Calculated properties

* Al(CH3CH(CH2)CH3)3 adsorbed on Al/Ni-terminated NiAl(110) precovered with 1.2 acac per nm², 1.64 nm² cell, acac: acetylacetonate: rev-vdW-DF2 shortest Al-Ni distance (adsorbate Al, surface Ni) 2.45 angstrom, shortest Al-Al bond length at the adsorbate/surface interface 2.87 angstrom, shortest C-Al distance (adsorbate C, surface Al) 2.12 angstrom, longest intra-adsorbate Al-C bond length 2.52 angstrom, maximum C-C bond length within the adsorbate 1.54 angstrom